Computed values

| crystal | symmetry | theory | CIE 1976 lightness | a* value | CIE 1976 b* coordinate | colour coordinate C* (CIELAB) |
|---|---|---|---|---|---|---|
| zirconium tin selenide (ZrSnSe4) | Pmn21 | r2SCAN+rVV10 | 62 | 4 | -1 | 4 |
| intermetallic Sc2ZrZn5 | I4/mmm | r2SCAN | 77 | 1 | 3 | 3 |
| intermetallic NbGaAl2 | I-4m2 | r2SCAN | 77 | 3 | -2 | 3 |
| intermetallic Ba2Sr3InAl5 | P-6m2 | r2SCAN | 76 | -2 | 2 | 2 |
| intermetallic TiV2Ir | F-43m | r2SCAN | 81 | 2 | -1 | 2 |
| strontium calcium zinc nitride (Sr2CaZnN) | P4/mmm | r2SCAN+rVV10 | 58 | -6 | -8 | 10 |
| intermetallic LaIr2Ga2 | P4/nmm | r2SCAN | 79 | 1 | -1 | 1 |
| intermetallic Ag3AuZn2 | C2/m | r2SCAN | 93 | -1 | 10 | 10 |
| Mg8Ni2Rh | C2/m | r2SCAN | 80 | 1 | -7 | 7 |
| intermetallic Ag2Au3Zn8 | C2/m | r2SCAN | 88 | 3 | 2 | 4 |
| intermetallic Hf3CoIn | P21/m | r2SCAN | 77 | 2 | -1 | 2 |
| intermetallic AgAuBi | P4/nmm | r2SCAN | 88 | 1 | 1 | 2 |
| titanium palladium nitride (Ti3PdN) | Cmcm | r2SCAN | 79 | 2 | 7 | 7 |
| Zr6Pd7Al16 | Fm-3m | r2SCAN | 79 | -1 | 1 | 1 |
| intermetallic NiPtGa | Pnma | r2SCAN | 80 | 1 | 9 | 9 |
| intermetallic BaMg2Pt3 | P6/mmm | r2SCAN | 78 | 7 | 8 | 11 |